DFT results

At the optB88-vdW//rev-vdW-DF2 level, the reaction Ru(dmpd)* + O* → Ru* + CH3C(CH2)CHC(CH3)CH2O* on Ru(10-11) (dmpd: 2,4-dimethylpentadienyl) (remark: this method puts whole depositions too far uphill) shows a reaction energy E_rxn, non-interacting separate adsorbates of 1.15 eV. According to optB88-vdW//rev-vdW-DF2, the reaction Al(CH3)I2* → Al(CH3)I* + I* on Mo(110) (remark: this method puts whole depositions too far uphill; a bond is so stretched that an adsorbate may be little more than its pieces; a pose with a barely broken bond is lower; an adsorbate has partly split) has a reaction energy E_rxn, non-interacting separate adsorbates of -0.19 eV.